Computed values

compound	case	functional	⁶⁹Ga quadrupole coupling constant [MHz]	atomic spin population (Voronoi partitioning) [electrons]
hexagonal GaN	F-Li pair (F(i)–Li(Ga)), charge -2, spin 1/2, about Cs symmetry, nucleus: Ga with 4 N at 1.93 to 1.98 Å, 1.93 Å from the atom with the most spin, mean of 2 alike	PBEsol on HSE06 geometries	18.5	-0.005